Calculated properties

compound	space group	case	method	calculated E_g [eV]
La₄Mg₃Ga	R3̄m, #166	+3% axial strain in the [11̄00] direction	hybrid DFT (HSE06)	0.00